ZrCo2Al (Fm-3m), (110) surface, 6.4 Å film / SevenNet-l3i5 (machine-learned potential) / surface energy per unit area: 1.68 J/m2
ScTiN (#62), (100)-oriented surface, 10.6 Å thick film / optB86b-vdW (remark: doubtful: it includes the strain energy of another functional's geometry) / surface energy per unit area: 1.96 J/m2
Ti2CrIr (#225), (110)-oriented surface, 4.3 Å thick film / PET-OMat-S (machine-learned potential) / surface energy per unit area: 2.15 J/m2
Rh2Pt3 (I4/mmm), (110) surface, 5.8 Å film / DFT (PBEsol) / surface energy per unit area: 2.45 J/m2
WTiSiC3 (#156), (11-20)-oriented surface, 9.5 Å thick film / r2SCAN meta-GGA / surface energy per unit area: 1.97 J/m2
Ti4RuFe3 (#123), (110)-oriented surface, 10.4 Å thick film / DFT (PBEsol) / surface energy per unit area: 2.81 J/m2
Mg5S4Se (#139), (100)-oriented surface, 3.7 Å thick film / DFT (PBEsol) / surface energy per unit area: 0.71 J/m2
V10Mn (C2/m), (001) surface, 9.7 Å film / r2SCAN meta-GGA / surface energy per unit area: 2.92 J/m2
HfNbN2 (#57), (010)-oriented surface, 10.5 Å thick film / r²SCAN+SOC (remark: doubtful: it includes the strain energy of another functional's geometry) / surface energy per unit area: 2.15 J/m2
WAlO4 (#65), (100)-oriented surface, 12.7 Å thick film / DFT (PBEsol) / surface energy per unit area: 2.15 J/m2
ScCuOS (#129), (101)-oriented surface, 9.9 Å thick film / DFT-LDA / surface energy per unit area: 0.78 J/m2
BaIrO3 (barium iridate) (#186), (11-20)-oriented surface, 11.4 Å thick film / DFT (PBEsol) / surface energy per unit area: 0.67 J/m2